First-principles data

orthorhombic Nb5W (space group No. 65)
functional: isotropic Eliashberg theory in PBEsol
superconducting transition temperature from isotropic Eliashberg theory: 8.5 K